{"compound": "La₃Ag₃Sb₄", "space_group": "#220", "method": "r2SCAN meta-GGA", "crystal density [g/cc]": 7.60, "energy above the lowest-energy combination of other phases [meV per atom]": 52, "atomisation energy per atom [eV atom⁻¹]": 3.95}
{"compound": "Ho₂PdO₄", "space_group": "#64", "method": "r2SCAN meta-GGA", "crystal density [g/cc]": 9.19, "energy above the lowest-energy combination of other phases [meV per atom]": 10}
{"compound": "Zr₅Sn₃S", "space_group": "#193", "method": "r2SCAN meta-GGA", "crystal density [g/cc]": 7.38, "energy above the lowest-energy combination of other phases [meV per atom]": -69, "atomisation energy per atom [eV atom⁻¹]": 5.56, "density of states at the Fermi energy [per eV per atom]": 0.40}
{"compound": "Na₃InO₃", "space_group": "#14", "method": "r2SCAN meta-GGA", "crystal density [g/cc]": 3.68, "energy above the lowest-energy combination of other phases [meV per atom]": 53, "atomisation energy per atom [eV atom⁻¹]": 3.62}
{"compound": "CaAu₁₁Al", "space_group": "#12", "method": "r2SCAN meta-GGA", "crystal density [g/cc]": 15.22, "energy above the lowest-energy combination of other phases [meV per atom]": 15, "atomisation energy per atom [eV atom⁻¹]": 3.61, "density of states at the Fermi energy [per eV per atom]": 0.27}
{"compound": "PuSn₂", "space_group": "#141", "method": "r2SCAN meta-GGA", "crystal density [g/cc]": 10.16, "energy above the lowest-energy combination of other phases [meV per atom]": 10, "atomisation energy per atom [eV atom⁻¹]": 3.74, "density of states at the Fermi energy [per eV per atom]": 0.95}
{"compound": "BiMn₁₆Si₁₅O₄₈", "space_group": "#1", "method": "r²SCAN+U", "crystal density [g/cc]": 4.02, "energy above the lowest-energy combination of other phases [meV per atom]": 29}
{"compound": "Li₂PdAl", "space_group": "#216", "method": "r2SCAN meta-GGA", "crystal density [g/cc]": 4.38, "energy above the lowest-energy combination of other phases [meV per atom]": 11, "atomisation energy per atom [eV atom⁻¹]": 3.23, "density of states at the Fermi energy [per eV per atom]": 0.35}
{"compound": "LaSi", "space_group": "#63", "method": "DFT (PBEsol)", "crystal density [g/cc]": 5.63, "energy above the lowest-energy combination of other phases [meV per atom]": -56, "density of states at the Fermi energy [per eV per atom]": 0.80, "lab value": "LaSi (orthorhombic, Pnma): density 5.386 g/cm³ (X-ray density)"}
{"compound": "BaCu₂Ge", "space_group": "#59", "method": "r2SCAN meta-GGA", "crystal density [g/cc]": 6.42, "energy above the lowest-energy combination of other phases [meV per atom]": 60, "atomisation energy per atom [eV atom⁻¹]": 3.73, "density of states at the Fermi energy [per eV per atom]": 0.25}
{"compound": "TiTa₅C₄", "space_group": "#12", "method": "r2SCAN meta-GGA", "crystal density [g/cc]": 13.15, "energy above the lowest-energy combination of other phases [meV per atom]": 77, "atomisation energy per atom [eV atom⁻¹]": 8.20, "density of states at the Fermi energy [per eV per atom]": 0.30}
{"compound": "Fe₂Co₁₃", "space_group": "#2", "method": "r²SCAN+rVV10", "crystal density [g/cc]": 8.97, "energy above the lowest-energy combination of other phases [meV per atom]": 54, "atomisation energy per atom [eV atom⁻¹]": 4.99, "density of states at the Fermi energy [per eV per atom]": 0.66}
{"compound": "BaSrZr2O6", "space_group": "Imm2", "method": "r2SCAN meta-GGA", "crystal density [g/cc]": 5.80, "energy above the lowest-energy combination of other phases [meV per atom]": 13, "atomisation energy per atom [eV atom⁻¹]": 6.81}
{"compound": "Bi₂₄CrSb₇Te₄₈", "space_group": "#8", "method": "r²SCAN+rVV10", "crystal density [g/cc]": 7.04, "energy above the lowest-energy combination of other phases [meV per atom]": 56, "atomisation energy per atom [eV atom⁻¹]": 2.75}
{"compound": "ZnIn2SnP4", "space_group": "I-42m", "method": "r²SCAN+rVV10", "crystal density [g/cc]": 4.67, "energy above the lowest-energy combination of other phases [meV per atom]": 8, "atomisation energy per atom [eV atom⁻¹]": 3.38}
{"compound": "Ta₈Pd₄₀Au₁₆C", "space_group": "#99", "system": "non-spin-polarized", "method": "r2SCAN meta-GGA", "crystal density [g/cc]": 14.46, "atomisation energy per atom [eV atom⁻¹]": 4.75, "density of states at the Fermi energy [per eV per atom]": 0.448}
{"compound": "CuAl₇Ru₈O₃₂", "space_group": "#2", "method": "r2SCAN meta-GGA", "crystal density [g/cc]": 5.53, "energy above the lowest-energy combination of other phases [meV per atom]": 17, "atomisation energy per atom [eV atom⁻¹]": 5.38}
{"compound": "Er4ZnIn3", "space_group": "P4/mmm", "method": "r²SCAN+rVV10", "crystal density [g/cc]": 9.32, "energy above the lowest-energy combination of other phases [meV per atom]": 6, "density of states at the Fermi energy [per eV per atom]": 0.49}
{"compound": "Mn₂Ru₃Al₆", "space_group": "#139", "method": "r2SCAN meta-GGA", "crystal density [g/cc]": 6.37, "atomisation energy per atom [eV atom⁻¹]": 4.78, "density of states at the Fermi energy [per eV per atom]": 0.534}
{"compound": "TiVO₄", "space_group": "#13", "method": "r²SCAN+U", "crystal density [g/cc]": 4.49}
{"compound": "double perovskite Ba₂MgTeO₆", "method": "r2SCAN meta-GGA", "crystal density [g/cc]": 6.44, "energy above the lowest-energy combination of other phases [meV per atom]": -77, "atomisation energy per atom [eV atom⁻¹]": 5.03}
{"compound": "Zr₃GeO₈", "space_group": "#121", "method": "r2SCAN meta-GGA", "crystal density [g/cc]": 5.97, "atomisation energy per atom [eV atom⁻¹]": 6.91}
{"compound": "Cs2ZnSnTe4", "space_group": "I-42m", "method": "r²SCAN+rVV10", "crystal density [g/cc]": 5.28, "energy above the lowest-energy combination of other phases [meV per atom]": -5, "atomisation energy per atom [eV atom⁻¹]": 2.87}
{"compound": "BeZnGe₂As₄", "space_group": "#121", "method": "r2SCAN meta-GGA", "crystal density [g/cc]": 5.12, "energy above the lowest-energy combination of other phases [meV per atom]": 15, "atomisation energy per atom [eV atom⁻¹]": 3.29}